Simulation summary

Crystal & Space group & System & Method & Remark & Energy relative to the P4/mmm ordering with 33% unlike pairs [meV/atom] \\
\hline
scandium barium bismuth oxide ScBa₂BiO₆ & P4/mmm, No. 123 & P4/mmm site ordering, fraction of unlike pairs = 67% & HSEsol & doubtful: it includes the strain energy of another functional's geometry & -24.16 \\
Ba2FeNbO6 & P4/mmm & P4/mmm order with 67% unlike pairs & SevenNet-l3i5 (machine-learned potential) & - & -7.730 \\